Calculated properties

## InGaZnO4 in the amorphous phase, O atom (bonded to 2 In, 1 Ga and 1 Zn; 3.47 Å from the defect) at an O vacancy (charge 0; the missing O was bonded to 2 In and 1 Zn; nearest metals Zn at 1.7 Å, In at 1.8 Å, In at 2.2 Å, Zn at 2.7 Å and Zn at 3.1 Å)
DFT (r2SCAN) results
remark: such values missed their lab check; a learned potential made the glass
C_Q(¹⁷O): -2.96 MHz
asymmetry η_Q of the quadrupole coupling tensor: 0.37